| compound | symmetry | system | method | remark | substitution energy [eV] |
|---|---|---|---|---|---|
| WIr3 | Pm-3m | Ta substituting for W, 1 in 8 | MS2 | doubtful: it includes the strain energy of another functional's geometry | -1.71 |
| ZrMn6Sn6 | P6/mmm | cadmium atom occupying a tin lattice site (Cd_Sn) (site 2 of 3), 1 in 18 | r²SCAN | doubtful | 0.19 |
| Fe2GaAl | Pm-3m | Cu substituting for Ga (site 1 of 2), 1 in 8 | GGA-PBEsol | - | 0.94 |
| Pt3Ag5 | P4/mmm | magnesium atom occupying a silver lattice site (Mg_Ag) (site 2 of 3), 1 in 20 | r²SCAN | - | -1.32 |
| MgO | - | rhenium atom occupying a magnesium lattice site (Re_Mg), 1 in 27 | r²SCAN+D3(BJ)-ATM | - | 8.11 |
| MgNiZn11 | P-1 | Ga substituting for Zn (next to 10 Zn), 1 in 22 | r²SCAN | - | 0.32 |
| wurtzite GaP | P63mc | Ir substituting for Ga, 1 in 18 | GGA-PBEsol | - | 1.78 |
| As2Se3 | C2/m | titanium atom occupying an arsenic lattice site (Ti_As) (3-fold site), 1 in 12 | r²SCAN | doubtful: it includes the strain energy of another functional's geometry | -2.30 |
| ZrSn3S5Se3 | P3m1 | nitrogen atom occupying a sulfur lattice site (N_S) (site 3 of 5), 1 in 15 | DFT-LDA | - | 1.30 |
| ordered PbS0.75Se0.25 | Cmmm | arsenic atom occupying a sulfur lattice site (As_S) (site 3 of 3), 1 in 12 | r²SCAN | - | 1.79 |
| Ta3Nb2TiC6 | P-1 | silicon atom occupying a carbon lattice site (Si_C) (next to 2 Nb, 3 Ta and 1 Ti), 1 in 12 | GGA-PBEsol | - | 3.33 |
| In6GaP3As4 | R3m | silicon atom occupying an arsenic lattice site (Si_As) (site 4 of 4), 1 in 16 | r²SCAN+rVV10 | doubtful: it includes the strain energy of another functional's geometry | 1.71 |
| fluorite-type CoSi2 | - | chromium atom occupying a silicon lattice site (Cr_Si), 1 in 16 | BEEF-vdW | - | 0.68 |
| Co2B | I4/mcm | fluorine atom occupying a boron lattice site (F_B), 1 in 8 | DFT-LDA | doubtful: it includes the strain energy of another functional's geometry | 2.38 |
| PtN2 | Pa-3 | Bi substituting for Pt, 1 in 8 | PET-OMat-S (machine-learned potential) | - | 2.87 |
| Chevrel-phase Mo3Te4 | - | cadmium atom occupying a molybdenum lattice site (Cd_Mo), 1 in 12 | optB88-vdW | doubtful: it includes the strain energy of another functional's geometry | 1.22 |
| TiAu2 | I4/mmm | Bi substituting for Au, 1 in 18 | r²SCAN | - | 2.42 |
| ScAuGa | P31m | nickel atom occupying a gold lattice site (Ni_Au) (next to 6 Ga and 3 Sc), 1 in 9 | PET-OMat-S (machine-learned potential) | - | -0.07 |
| hexagonal Nb5Si3 | - | antimony atom occupying a niobium lattice site (Sb_Nb) (8-fold site), 1 in 20 | AM05 | doubtful: it includes the strain energy of another functional's geometry | 3.31 |
| La6Ir2PtNi | R3 | gold atom occupying a platinum lattice site (Au_Pt), 1 in 4 | HSE | doubtful: it includes the strain energy of another functional's geometry | 1.18 |
| Ca2Pd3Sb | P6_3/mmc | tin atom occupying an antimony lattice site (Sn_Sb), 1 in 6 | r²SCAN | - | 0.37 |
| gamma-Nb4N3 | I4/mmm | Li substituting for Nb (5-fold site), 1 in 20 | HSE | doubtful: it includes the strain energy of another functional's geometry | 0.30 |
| NbO | Pm-3m | rhodium atom occupying a niobium lattice site (Rh_Nb), 1 in 12 | GGA-PBEsol | - | 2.88 |
| SrAu6Ga4 | P-6m2 | tin atom occupying a gallium lattice site (Sn_Ga) (9-fold site), 1 in 12 | r²SCAN | - | 0.29 |